Calculated properties

Q: What does a mean-field microkinetic model on r2SCAN+rVV10//rev-vdW-DF2 (worse than guessing on published processes) give for thermal ALD of rhodium on Rh(111) with RhH(PF₃)₄ as the precursor, followed by CH₃CH₂I and then H₂ (doses: 10 Pa for 2 s then 100 Pa for 10 s then 100 Pa for 10 s, with 5 s purges) (remark: this model missed its lab check; the slab's lower magnetic state isn't used; unlimited, CVD-like growth from an endless supply of gas, with solid Rh2P favoured; the precursor alone deposits more if its residues can form a compound; not yet steady)?
A: The net Rh loading per cycle at T = 200 °C is 0.27 atoms/nm².